Computed values

O diffusion along the Σ11 (332)[1-10] symmetric tilt grain boundary in bcc Mo by PBEsol (remark: the same calculation in r2SCAN missed its lab check) -> segregation energy from the Mo lattice interior, most stable bulk site as reference (negative = stable segregation) -2.57 eV